First-principles data

cyclo-C(CH3)CH2CH2CH2CHCH_ads at the Mo(110) surface | r2SCAN+rVV10//rev-vdW-DF2 (remark: the same calculation in rev-vdW-DF2 missed its lab check) | formation energy with CH4(g) and H2(g) as reference states: 4.86 eV
amorphous InGaZnO4 (quenching rate = 3 K/ps) containing one interstitial N2 molecule, void-adjacent site where it sits as molecular N2 in charge state 0, neither N bonded to a metal, E_F at the CBM, relative to N2 gas | r2SCAN (remark: a learned potential made the glass; not checked against measurements; without dispersion; one site in one model) | energy required to form the defect in charge state 0: 0.76 eV
H* on EtCp-precovered Ru(0001) (1.3 EtCp/nm²), slab cell with a surface area of 1.59 nm² | optB88-vdW//rev-vdW-DF2 (remark: the same calculation in rev-vdW-DF2 missed its lab check on clean surfaces) | E_form (ref. H2(g)): -0.50 eV
CH3CHOH adsorbed on Rh(111) | RPBE//rev-vdW-DF2 (remark: the same calculation in rev-vdW-DF2 missed its lab check) | formation energy w.r.t. CH4(g) + H2O(g) + H2(g): 2.47 eV